Simulation summary

r2SCAN meta-GGA run on HfNiZn2 (space group Cmcm) finished: magnitude of CQ(Ni) = 12.5 MHz, highest Ni NQR frequency = 6.37 MHz, electric field gradient Vzz at Zn = 3.33 ×10²¹ V/m², Zn-site field-gradient asymmetry parameter = 0.72, magnitude of CQ(Zn) = 9.82 MHz, highest Zn NQR frequency = 2.72 MHz